formula, space group, system, method, remark, result
vanadium sulfide VS2, #166, biaxially strained by -1.6% in the (0001) plane, PBEsol+SOC, -, DOS near EF (about ±0.2 eV) 0.692 states/eV per atom
Sn3Ge5, I-42m, -, vdW-DF3-opt2, -, enthalpy of formation 0.1 eV atom⁻¹
BiTeF, #166, -, DFT-r2SCAN, without LO-TO splitting, ω_max(Γ) 381 1/cm
Ga2Al2TeS3Se2, P1, -, WC, -, computed VBM–CBM gap 1.6 eV
SnHfSSe3, #8, -, MN15-L, -, direction-averaged hole mass mh (harmonic mean) 0.613 m₀
Ti2CuPdAl2 intermetallic, #12, -, DFT-HSE06, -, computed VBM–CBM gap 0.0 eV
Pt3ZrS5Te3, P3m1, -, rVV10, -, cell volume per atom 23 Å^3/atom
barium hafnium phosphide BaHfP2, #166, -, vdW-DF-C09, -, DOS near EF (about ±0.2 eV) 0.187 states/eV per atom; avg. Fermi velocity vF 5.707 10⁵ m/s